With r2SCAN, we obtain for Sc2Rh5Ge in Pbam a reflectance at 450 nm of 57 %, a reflectance at 550 nm of 54 %, a reflectance at 633 nm of 52 % and a reflectance at 650 nm of 52 %. Calculations on ScPd5Ga in P4/mmm with r2SCAN yield a reflectance at 450 nm of 60 %, a reflectance at 550 nm of 57 %, a reflectance at 633 nm of 54 % and a reflectance at 650 nm of 53 %. Calculations on Nb2PtSe2S4 in C2/m with r²SCAN+rVV10 yield a reflectance at 450 nm of 36 %, a reflectance at 550 nm of 35 %, a reflectance at 633 nm of 33 % and a reflectance at 650 nm of 33 %. Calculations on Y3Pd12Bi in P4/mmm with r2SCAN yield a reflectance at 450 nm of 54 %, a reflectance at 550 nm of 52 %, a reflectance at 633 nm of 48 % and a reflectance at 650 nm of 48 %.